First-principles data

- IrCo3Ag4Te8 (space group R-3m): r²SCAN+rVV10 DOS within ~0.4 eV of EF 0.306 states/eV per atom
- AlCoGe (space group P4/nmm): DFT (r2SCAN) DOS within ~0.4 eV of EF 0.605 states/eV per atom
- ordered FeS0.5Te0.125Se0.375 (space group I4mm), +2.4% uniaxial deformation along [100]: r²SCAN+D3(BJ) DOS within ~0.4 eV of EF 0.637 states/eV per atom, strain-induced change in total energy 2.765 meV per atom, uniaxial normal stress (compression negative) 2.306 GPa
- ScTi5N6 (space group C2/m), at 8 GPa: DFT (r2SCAN) DOS within ~0.4 eV of EF 0.365 states/eV per atom
- MnCr2GeS6 (space group R3), R3 order with 25% unlike pairs: DFT (PBEsol) DOS within ~0.4 eV of EF 0.432 states/eV per atom, spin polarisation near the Fermi level -62.32 %, largest atomic spin magnetic moment 2.580 Bohr magnetons, energy measured from that of the R3 ordering with an unlike-pair fraction of 100% 0.102 meV per atom
- V3MoC4 (space group I4/mmm): hybrid DFT (HSE06) DOS within ~0.4 eV of EF 0.431 states/eV per atom
- VTaRu2O8 (space group Imm2): r²SCAN+SOC DOS within ~0.4 eV of EF 0.424 states/eV per atom
- Al6CuNi2Pt3 (space group Cmmm), (001) biaxial strain, ε∥ = -2.25%, ε⊥ = 0: DFT (PBEsol) DOS within ~0.4 eV of EF 0.346 states/eV per atom, strain-induced change in total energy 16.64 meV per atom, avg. in-plane stress (+ = tension) -9.152 GPa